Calculated properties

r2SCAN meta-GGA predicts that a slab cut parallel to the (10-10) plane of Mn2Ge (about 14 Å thick, with Ni for the outermost Mn) (remark: doubtful) has a work function φ of 4.87 eV.
GGA-PBEsol predicts that a (10-10) film of Zr6CO2 (about 15 Å thick (on the ordered crystal's own axes)) has a work function φ of 3.12 eV.
r2SCAN meta-GGA gives the (110) face of Bi2GaIn (space group C2/m) (4.3 Å film) (remark: doubtful) a work function φ of 4.01 eV.
r2SCAN meta-GGA predicts that the (100) surface of Ta6Ru5Rh (space group C2/m) (6.2 Å film) has a work function φ of 4.64 eV.
r2SCAN meta-GGA gives the (100) surface of NiSi (space group Pmmn) (7.4 Å film) a work function φ of 4.96 eV. As measured, NiSi (Pnma) has a work function of 4.84 eV (approximate value).
HISS predicts that the (110) face of NiPdSb (space group F-43m) (6.2 Å film) has a work function φ of 4.79 eV.
mBEEF predicts that the (10-11) face of Al6PtLa2Si4 (space group R-3m) (10.8 Å film) has a work function φ of 3.66 eV.
rev-vdW-DF2 gives a 2D form of VWS4 (space group Pmma) (2 layers) a work function φ of 6.09 eV.
GGA-PBEsol predicts that the (100) face of Cu3LaP2 (space group C2/m) (6.6 Å film) has a work function φ of 3.36 eV.
GGA-PBEsol predicts that the (101) surface of CaAgF4 (space group I41/a) (9.9 Å film) has a work function φ of 6.90 eV.
r2SCAN+D3(BJ) gives a 2D form of TaHf3Se8 a work function φ of 5.00 eV.
HSE06 hybrid DFT predicts that the (311) surface of CaTl3 (space group Pm-3m) (8.6 Å film) has a work function φ of 3.23 eV.
r2SCAN meta-GGA predicts that the (001) face of SnNi3 (space group Pmmn) (9.0 Å film) has a work function φ of 4.71 eV.
GGA-PBEsol predicts that the (10-10) face of Al3Cu2NiY3 (space group P-62m) (18.0 Å film) has a work function φ of 3.07 eV.
HSE06 hybrid DFT gives the (110) surface of ScZr4Ru5 (space group P4/mmm) (4.6 Å film) a work function φ of 4.05 eV.
r2SCAN+rVV10 predicts that the (10-10) face of Ni2Si (space group P-62m) (11.1 Å film) has a work function φ of 5.07 eV. Experiment gives Ni2Si (Pnma) a work function of 4.94 eV.
r2SCAN+rVV10 gives the (11-20) surface of In3AlN4 (space group R-3m) (4.8 Å film) a work function φ of 4.61 eV.
r2SCAN meta-GGA gives a slab cut parallel to the (110) plane of Zn4Pd5Pt4 (about 14 Å thick (on the ordered crystal's own axes), with Ir for the outermost Pt) (remark: doubtful) a work function φ of 4.85 eV.
r2SCAN+rVV10 predicts that the (010) face of MnMo2V6 (space group C2/m) (4.3 Å film) has a work function φ of 4.79 eV.
GGA-PBEsol predicts that the (10-11) surface of Cr2Pd2C (space group R-3m) (9.6 Å film) has a work function φ of 4.58 eV.
r2SCAN meta-GGA predicts that a slab cut parallel to the (110) plane of BiSn2Sr2 (about 9 Å thick (on the ordered crystal's own axes)) has a work function φ of 3.14 eV.
HISS gives the (11-20) face of NbHfCS (space group P-6m2) (5.0 Å film) a work function φ of 3.61 eV.
GGA-PBEsol predicts that a slab cut parallel to the (110) plane of Al2RhNb (about 8 Å thick (on the ordered crystal's own axes), with Cu for the outermost Al) has a work function φ of 4.49 eV.
r2SCAN meta-GGA predicts that the (010) face of Au4TiMg (space group Cmmm) (17.2 Å film) has a work function φ of 4.90 eV.
vdW-DF-cx predicts that the (110) face of Cu4Pt5Mo (space group P4/mmm) (5.8 Å film) has a work function φ of 5.23 eV.
r2SCAN meta-GGA gives the (101) face of AgZr5 (space group P4/mmm) (9.2 Å film) a work function φ of 3.38 eV.
r2SCAN meta-GGA gives the (10-10) face of Ag7Pd2 (space group P-31m) (17.0 Å film) a work function φ of 4.21 eV.
DFT-LDA gives the (10-10) face of Ta2Zr (space group P6_3/mmc) (9.6 Å film) a work function φ of 3.51 eV.
GGA-PBEsol predicts that the (11-20) face of TaTi3C2N2 (space group R-3m) (6.1 Å film) has a work function φ of 3.90 eV.
GGA-PBEsol gives the (100) face of InNi2La2 (space group P4/mbm) (7.5 Å film) a work function φ of 2.67 eV.
HSE06 hybrid DFT predicts that the (100) face of Al2AgSrSi (space group Imm2) (8.4 Å film) has a work function φ of 3.70 eV.
DFT-LDA gives a slab cut parallel to the (010) plane of RuNb3 (about 9 Å thick ({110} on the underlying cubic axes)) a work function φ of 4.71 eV.